| formula | symmetry | system | functional | result |
|---|---|---|---|---|
| MoReS4 | Cm | sheet, 2 layers | DFT (LDA) | density of electronic states g(E) within roughly 0.2 eV on either side of the Fermi level 0.436 states/eV per atom |
| MnCo2Au | Pmm2 | - | DFT-PBE | calculated band-gap energy 0.00 eV |
| dicobalt germanide | Pnma | (010) face, 3.8 Å film | DFT-PBEsol | nearest-neighbor distance averaged over all atoms 2.421 angstrom; extent of the slab's atomic coordinates along the surface normal 2.651 angstrom; shortest interatomic distance 2.415 angstrom |
| ordered InP0.4As0.6 | R3m | (11-20) face, 8.6 Å film | DFT-PBE | nearest-neighbor distance averaged over all atoms 2.598 angstrom; extent of the slab's atomic coordinates along the surface normal 7.182 angstrom; shortest interatomic distance 2.547 angstrom |
| WTiIr2O8 | Immm | (001) surface, 9.8 Å film | PBEsol+U | density of electronic states g(E) within roughly 0.2 eV on either side of the Fermi level 0.319 states/eV per atom |
| LaPd2In | P63/mmc | Pb substituting for In, 1 in 8 | DFT-PBE | density of electronic states g(E) within roughly 0.4 eV on either side of the Fermi level 0.535 states/eV per atom |
| ordered AlAs0.75Sb0.25 | R3m | (11-20) face, 8.3 Å film | DFT-PBE | E_vac − E_VBM 5.14 eV |
| BiSb3Se4Te2 | Pm | atomically thin sheet, 2 layers | SCAN | effective mass of electrons 0.11 m₀ |
| Y4MgZnS8 | F-43m | P substituting for S (next to 1 Zn), 12.5% P | DFT-r2SCAN | cell parameter a 11.09 angstrom; mean distance between the dopant and the closest atom 2.346 angstrom; relative change in volume per atom 0.891 % |
| Fe2Ni3 | - | (001)-oriented slab, about 13 Å thick ({110} on the underlying cubic axes), with Co for the outermost Ni | DFT-PBE | calculated band-gap energy 0.00 eV |
| AlIn3 | Pm-3m | - | rSCAN | volume 24.1 Å^3/atom |
| ordered Sb2Se0.5Te2.5 | - | neutral Te vacancy (site 2 of 3) in a sheet, 20-atom cell | DFT-PBE | thickness between the outermost atoms 7.365 angstrom; average outward displacement of the defect's nearest neighbors -0.063 angstrom; largest displacement magnitude among host-lattice atoms 0.225 angstrom |